* TiTa2NbS8 (titanium tantalum niobium sulfide) in P2/m, +5.4% shear strain between [100] and [001]: HSE06+D3(BJ) density of states within about 0.4 eV of the Fermi level 0.348 states/eV per atom, energy relative to the unstrained cell 5.223 meV/atom, shear stress 1.734 GPa